Calculated properties

(11-20) 180° domain wall in wurtzite MgTe, inversion domain boundary of armchair type, -3% equibiaxial strain ⊥ c by HSE06 on r2SCAN+rVV10 geometries (remark: not checked against measurements) -> domain wall energy 95.3 mJ/m², domain-wall migration barrier per unit area 103.9 mJ/m²
the 180° domain wall on (31-40) in wurtzite LiI, an IDB* with a kink every 3½ cells, whose step moves those kinks, at +3% biaxial strain across the polar axis by DFT (r2SCAN) (remark: not checked against measurements) -> domain wall energy 18.2 mJ/m², domain-wall migration barrier per unit area 10.3 mJ/m², ΔP (across the wall) 39.3 μC/cm²
(21-30) 180° domain wall in wurtzite BeO, IDB* wall with one kink per 2.5 unit cells, moving by kink propagation, -2% biaxial strain in the basal plane by DFT (r2SCAN) (remark: not checked against measurements) -> domain wall energy 263.6 mJ/m², domain-wall migration barrier per unit area 218.3 mJ/m², ΔP (across the wall) 260.1 μC/cm²
tetragonal BaTiO3 with a 180° domain wall parallel to (100), ε_11 = ε_22 = -3%, P ∥ x_3 by DFT-PBEsol (remark: not checked against measurements) -> domain wall energy 35.4 mJ/m², domain-wall migration barrier per unit area 164.9 mJ/m², ΔP (across the wall) 110.7 μC/cm²